| Crystal | Symmetry | Theory | Remark | Magnetization M [Bohr magnetons per atom] | lab value |
|---|---|---|---|---|---|
| 2H-NbLiS2 | P6_3/mmc, hexagonal | DFT (PBE) | - | 0.0 | - |
| AuKO | I4/mmm, tetragonal | DFT (PBE) | - | 0.0 | - |
| MnNi2O4 | C2/m, monoclinic | r2SCAN+U | - | 0.0 | - |
| PtRb2F6 | P-3m1, trigonal | DFT (r2SCAN) | - | 0.0 | - |
| Eu2O5 | P-3m1, trigonal | DFT (PBE) | - | 1.7 | - |
| CsCo2FeO6 | I-42d | r2SCAN+U | - | 0.0 | - |
| YMnO3 | P63cm | DFT (r2SCAN) | the magnetic order is undecided | 0.3 | YMnO3 (hexagonal, P63cm): saturation moment per atom = 0.04 μB (in a saturating field, average per Mn over oxygen-deficient strained film on Al2O3 with coexisting ferromagnetic and antiferromagnetic regions, SQUID magnetometry) |
| EuYO3 | P3m1 | DFT (r2SCAN) | the magnetic order is undecided | 1.2 | - |
| Ba2CuO2F2 | I4/mmm | DFT (r2SCAN) | - | 0.0 | - |
| HfBeO3 | R-3c, rhombohedral | hybrid DFT (HSE06) | - | 0.0 | - |
| W11B4P4 | P-4m2, tetragonal | DFT (r2SCAN) | - | 0.0 | - |
| TaGdBa2Se6 | P2_1/c, monoclinic | DFT (PBE) | - | 0.7 | - |